{"formula": "Li1 P6 Zr5", "sg": "No. 12", "xc": "r2SCAN meta-GGA", "colour CIELAB (L*)": 68, "colour CIELAB (a*)": 1, "colour CIELAB (b*)": -2, "colour CIELAB (C*)": 2}
{"formula": "Rh4 Ta1 Ti5", "sg": "No. 123", "xc": "r2SCAN meta-GGA", "colour CIELAB (L*)": 74, "colour CIELAB (a*)": 3, "colour CIELAB (b*)": 0.00, "colour CIELAB (C*)": 3}
{"formula": "TiPd6Au5", "sg": "Cmmm", "xc": "r2SCAN meta-GGA", "colour CIELAB (L*)": 85, "colour CIELAB (a*)": 1, "colour CIELAB (b*)": 2, "colour CIELAB (C*)": 2}
{"formula": "Ge1 Ir1 La1 Si2", "sg": "No. 107", "xc": "r2SCAN meta-GGA", "colour CIELAB (L*)": 77, "colour CIELAB (a*)": 3, "colour CIELAB (b*)": 2, "colour CIELAB (C*)": 4}
{"formula": "Au3Sn2", "sg": "P-3m1", "xc": "r2SCAN meta-GGA", "colour CIELAB (L*)": 90, "colour CIELAB (a*)": 1, "colour CIELAB (b*)": 0.00, "colour CIELAB (C*)": 1}
{"formula": "TaMo", "sg": "Pm-3m", "xc": "r2SCAN meta-GGA", "colour CIELAB (L*)": 76, "colour CIELAB (a*)": 3, "colour CIELAB (b*)": 2, "colour CIELAB (C*)": 3}
{"formula": "Bi1 N1 Pt1 Sr2", "sg": "No. 123", "xc": "r²SCAN+rVV10", "colour CIELAB (L*)": 76, "colour CIELAB (a*)": -3, "colour CIELAB (b*)": 1, "colour CIELAB (C*)": 3}
{"formula": "TiMo5", "sg": "Cmmm", "xc": "r2SCAN meta-GGA", "colour CIELAB (L*)": 82, "colour CIELAB (a*)": 0.00, "colour CIELAB (b*)": 2, "colour CIELAB (C*)": 2}